Q: What does optB88-vdW give for the Mo-Al-Rh compound Mo2AlRh (space group P4/mmm)?
A: The volume per atom is 15.0 A^3/atom.